Simulation summary

Compound; Space group; Method; Result
AuN2Te; P-1, #2; HSE06; calculated bandgap 1.47 eV
SrCo(AsO4)(OH); P212121, #19; r2SCAN+U; magnetic moment 0.00 Bohr magnetons per atom
Zn2Pt2O7; Fd-3m, #227; r2SCAN; "imaginary part of the dielectric constant due to interband transitions at 0.5 eV 19; imaginary part of the dielectric constant due to interband transitions at 0.75 eV 12; imaginary part of the dielectric constant due to interband transitions at 1 eV 5.0; imaginary part of the dielectric constant due to interband transitions at 1.25 eV 5.0; imaginary part of the dielectric constant due to interband transitions at 1.5 eV 3.2; imaginary part of the dielectric constant due to interband transitions at 2 eV 2.3"
Sc6SbP2S3; C2/m; r2SCAN; "ωp 3.59 eV; rms electron group velocity at EF 5.08 ×10⁵ m/s; product of resistivity and mean free path 20.3 ×10⁻¹⁶ Ω m²; smallest principal plasma frequency 2.78 eV; largest intraband plasma frequency 4.18 eV; resistivity–mean free path product along the best axis 15.6 ×10⁻¹⁶ Ω m²"
MgNiAs; R-3m, #166; r2SCAN; "minimum nickel–arsenic bond distance d_min 2.41 Å; minimum magnesium–nickel bond distance d_min 2.63 Å; minimum magnesium–arsenic bond distance d_min 2.64 Å"
AgZrO(AsO4); C2/c, #15; r2SCAN; formation energy from the elements -2.03 eV per atom
TaW; Imma, #74; r2SCAN; "ωp 6.53 eV; rms electron group velocity at EF 6.44 ×10⁵ m/s; product of resistivity and mean free path 8.20 ×10⁻¹⁶ Ω m²; smallest principal plasma frequency 5.43 eV; largest intraband plasma frequency 7.17 eV; resistivity–mean free path product along the best axis 6.78 ×10⁻¹⁶ Ω m²"
IrGaAl; Pnma, #62; r2SCAN; "minimum iridium–gallium bond distance d_min 2.52 Å; minimum iridium–aluminum bond distance d_min 2.60 Å"
Zr2Ti5Ni2Al; P4/mbm, #127; r2SCAN; "imaginary part of the dielectric constant due to interband transitions at 3 eV 15; imaginary part of the dielectric constant due to interband transitions at 5 eV 7.0"
CsK2AuO2; Pnma; HSE06; calculated bandgap 3.43 eV
NaCaCuF6; P-31c; r2SCAN; "Ca quadrupolar coupling constant CQ (absolute value) 3.39 MHz; highest pure quadrupole resonance frequency of calcium 0.727 MHz; EFG tensor eigenvalue Vzz for Cu -0.35 ×10²¹ V/m²; electric field gradient asymmetry η at the copper nucleus 0.00; Cu quadrupolar coupling constant CQ (absolute value) 1.87 MHz; highest pure quadrupole resonance frequency of copper 0.935 MHz"
CsScGeS3; P21/m, #11; r2SCAN+rVV10; electron effective mass m* 0.54 m_e